Relaxed structures from a DFT study of these cases:
- solid Fe(C9H10BN6)2 (C9H10BN6 has SMILES c1cnn([BH-](n2cccn2)n2cccn2)c1); molecular crystal
- gaseous Fe(C9H10BN6)2 (C9H10BN6 has SMILES c1cnn([BH-](n2cccn2)n2cccn2)c1)

They can include metastable forms, forms that only their symmetry keeps from distorting, and reference structures, such as a clean host or a free molecule. Many lattices were held, and may come from another functional.

The crystal (Fe(C9H10BN6)2), relaxed in rev-vdW-DF2 with the lattice free:
{"group": "P4_2/ncm", "origin": 2, "cell": {"a": 16.888, "c": 7.358}, "sites": [["B", "8i", 0.119, 0.119, 0.3425], ["C", "8i", 0.0802, 0.0802, 0.8193], ["C", "8i", 0.1385, 0.1385, 0.8473], ["C", "8i", 0.1615, 0.1615, 0.6743], ["C", "16j", 0.0019, 0.1966, 0.1793], ["C", "16j", 0.0793, 0.6846, 0.3305], ["C", "16j", 0.0936, 0.6161, 0.227], ["Fe", "4c", 0, 0, 0.5], ["H", "8i", 0.0464, 0.0464, 0.9182], ["H", "8i", 0.1604, 0.1604, 0.9763], ["H", "8i", 0.1662, 0.1662, 0.2834], ["H", "8i", 0.2047, 0.2047, 0.6284], ["H", "16j", 0.0394, 0.2419, 0.1193], ["H", "16j", 0.085, 0.6487, 0.799], ["H", "16j", 0.122, 0.7196, 0.4061], ["N", "8i", 0.0689, 0.0689, 0.64], ["N", "8i", 0.1192, 0.1192, 0.5518], ["N", "16j", 0.0251, 0.5885, 0.1582], ["N", "16j", 0.0336, 0.138, 0.2828]]}

A free molecule (2 B, 18 C, 1 Fe, 20 H and 12 N atoms), relaxed in rev-vdW-DF2:
53
pbc="F F F"
H -3.281 -2.316 -3.277
H -3.145 2.659 3.148
H 1.648 -3.903 2.987
H 3.145 -2.659 -3.148
H 3.281 2.316 3.277
H -1.648 3.903 -2.987
H -3.996 -2.902 -0.67
H -3.916 0.003 3.082
H -1.117 -3.829 2.988
H 3.916 -0.003 -3.082
H 3.996 2.902 0.67
H 1.117 3.829 -2.988
H -1.057 -0.699 -2.987
H -0.963 2.738 1.452
H 2.348 -1.795 1.34
H 0.963 -2.738 -1.452
H 1.057 0.699 2.987
H -2.348 1.795 -1.34
H -3.092 -2.304 1.849
H 3.092 2.304 -1.849
C -2.805 -1.991 -2.359
C -2.7 1.842 2.591
C 0.993 -3.213 2.467
C 2.7 -1.842 -2.591
C 2.805 1.991 2.359
C -0.993 3.213 -2.467
C -3.181 -2.298 -1.057
C -3.105 0.512 2.573
C -0.397 -3.194 2.481
C 3.105 -0.512 -2.573
C 3.181 2.298 1.057
C 0.397 3.194 -2.481
C -1.674 -1.168 -2.226
C -1.59 1.896 1.732
C 1.362 -2.146 1.632
C 1.59 -1.896 -1.732
C 1.674 1.168 2.226
C -1.362 2.146 -1.632
N -2.317 -1.687 -0.212
N -2.276 -0.171 1.747
N -0.814 -2.171 1.698
N 2.276 0.171 -1.747
N 2.317 1.687 0.212
N 0.814 2.171 -1.698
N -1.386 -0.99 -0.924
N -1.341 0.675 1.226
N 0.263 -1.521 1.172
N 1.341 -0.675 -1.226
N 1.386 0.99 0.924
N -0.263 1.521 -1.172
B -2.219 -1.654 1.327
B 2.219 1.654 -1.327
Fe 0 0 0
